Calculated properties

| crystal | symmetry | system | method | remark | equilibrium activation energy of diffusion by W vacancies, from its most stable site (W-rich) [eV] | equilibrium activation energy of diffusion by W vacancies, from its most stable site (C-rich) [eV] |
|---|---|---|---|---|---|---|
| tungsten monocarbide (WC) | P-6m2, no. 187 | Ta in solid solution, rich limits from the elemental reference phases or the onset of spontaneous vacancy formation, neglecting secondary compound phases | RPBE on r2SCAN geometries | the same calculation in r2SCAN missed its lab check | 9.64 | 9.23 |